At the r2SCAN+U level, MgMnTeO6 (P312) shows a shear modulus G of 78 GPa and an elastic modulus of 196 GPa. According to HSE06, AuAlO2 (R-3m) has a calculated band gap of 1.74 eV. At the r2SCAN+U level, copper germanate (R-3) shows a D_calc of 3.58 g/cm³ and an energy above the lowest-energy combination of other phases of 42 meV atom⁻¹. Measurements on CuGeO3 (Pmma) find a density of 5.1 g/cm³ (300 K). According to r²SCAN, Ac3BiSe3 (R3c) has an E_form of -2.04 eV atom⁻¹. At the r²SCAN level, the (0001) surface of Li32Hf16AsN31 (P3m1) shows a specific surface energy of 0.41 J m⁻². According to r2SCAN+rVV10, BaMgO2 (P3121) has an E_form of -2.88 eV atom⁻¹. At the HSE06 level, CuZnAl2GeSi2BN8 (P2) shows an E_form of -0.84 eV atom⁻¹. According to r²SCAN, MnNb35N18 (Cm) has an E_form of -1.03 eV atom⁻¹. According to r2SCAN+rVV10, KLaHf2S6 (Pmc2_1) has a bulk modulus K of 78 GPa. At the r²SCAN level, Li2Mn2Al3 (I4/mmm) shows a D_calc of 3.22 g/cm³, an energy above the lowest-energy combination of other phases of 27 meV atom⁻¹, a cohesive energy of the solid of 3.15 eV atom⁻¹ and an electronic DOS g(E_F) of 0.37 per eV per atom. According to PBEsol, the (101) surface of LaAs2 (P21/c) has a specific surface energy of 0.65 J m⁻². According to r²SCAN, Pb3LaRhTi3O12 (R3) has a D_calc of 8.12 g/cm³, an energy above the lowest-energy combination of other phases of 26 meV atom⁻¹ and a cohesive energy of the solid of 5.79 eV atom⁻¹. According to r²SCAN, Sc2Zr5GeSe14 (P-1) has a bulk modulus K of 31 GPa. At the r²SCAN level, Pb2OsO6 (Fm-3m) shows a shear modulus G of 13 GPa and an elastic modulus of 37 GPa. At the a search for surface states (r2SCAN) level, ZnInGaP4H4 (I-4) shows a calculated portion of the bandgap spanned by surface states of 0.24 eV, a calculated band gap narrowing due to occupied surface states of 0.24 eV and a calculated energy depth to which empty surface states extend into the bandgap of 0.00 eV. According to HSE06, alpha-Ga4GeO8 has a calculated band gap of 4.25 eV. At the r²SCAN level, the (101) surface plane of magnesium sulphide (P4/m) (remark: perhaps lowered by a distortion) shows a specific surface energy of 0.95 J m⁻². According to r2SCAN+rVV10, KBiSe2 (Fd-3m) has an ionisation energy of a hydrogen-like donor of 1.3 meV, an effective Bohr radius of a hydrogenic donor of 57.7 Å and an ε_static (point-charge screening) of 87.1. According to r²SCAN, Nd2PdO4 (Cmce) has a D_calc of 7.52 g/cm³ and an energy above the lowest-energy combination of other phases of 20 meV atom⁻¹. In experiments on Nd2PdO4 (I4/mmm), the density is 7.654 g/cm³ (X-ray density, X-ray powder diffraction). According to r2SCAN+rVV10, Ta2WMo2O14 (P1) has an E_form of -2.51 eV atom⁻¹. At the r²SCAN level, CaCu2O4 (Fmmm) shows a Wulff-averaged surface energy of 0.54 J m⁻², a percentage of total facet area from the dominant form in the equilibrium morphology of 83 %, a flatness of the crystal's equilibrium form of 1.63, an elongation ratio of the Wulff shape of 2.4, a particle sphericity from the Wulff construction of 0.71 and an E_form (5 nm NP) of -1.347 eV atom⁻¹. According to HSE06, zinc(II) selenide (P-3m1) has a calculated band gap of 2.82 eV. Experiment gives ZnSe (F-43m) a band gap of 2.69 eV (direct). At the r2SCAN+rVV10 level, CsRbTl2Te4 (I422) shows a D_calc of 6.22 g/cm³, an energy above the lowest-energy combination of other phases of 11 meV atom⁻¹ and a cohesive energy of the solid of 2.72 eV atom⁻¹. At the r²SCAN level, the (001) surface plane of Sr3Pt2Cu (Pnma) shows a vacuum work function of 2.87 eV. At the r²SCAN level, Cu3Al7O12 (P-31m) (remark: no self-trapped carrier was found) shows an E_ST (hole) of 0.00 eV. At the HSEsol level, Ba16Ag16Sb15P (Amm2) (ISPIN = 1) shows an E_form of -0.92 eV atom⁻¹. At the r²SCAN level, Sm6Ge2RuS14 (P2_1) shows an E_form of -1.75 eV atom⁻¹. According to r²SCAN, a neutral S vacancy in LiSr3CdAsS3 (R3m) (S-rich) has a ΔE_f of 4.24 eV. According to r²SCAN, Ni2PdIrO8 (Cmm2) has a D_calc of 7.65 g/cm³, an energy above the lowest-energy combination of other phases of 38 meV atom⁻¹, a cohesive energy of the solid of 4.39 eV atom⁻¹ and an electronic DOS g(E_F) of 0.38 per eV per atom. According to HSEsol, Al3Si2C2N3 (R3m) has an average volume per atom of 10.2 Å3/atom. According to r²SCAN, O as a dilute alloying solute in Hf2W3N6 (P6_3/mcm) has a solution energy of O on the N site of -3.37 eV, an enthalpy of solution of O substituting for N at the solubility limit of 1.06 eV and an O_N defect relaxation volume ΔV_rel of 1.1 Å^3. At the r²SCAN level, the (001) surface plane of WMo2Se6 (Cmcm) shows a specific surface energy of 0.04 J m⁻².